DFT results

r²SCAN+rVV10 gives an F atom (in FN; bonded to N) of reacted NF3 (split into FN (on Ge and Si), F (on Si) and F (on Ge)) on clean Si0.5Ge0.5(100)-p(2×2) with buckled dimers (adsorption density 0.82 nm⁻²) (remark: one random arrangement of the alloy; other products may be lower) an interatomic distance between bonded F and N atoms of 1.48 angstrom and a Δz above the uppermost heavy atom of the adsorbate-free surface of 1.2 angstrom.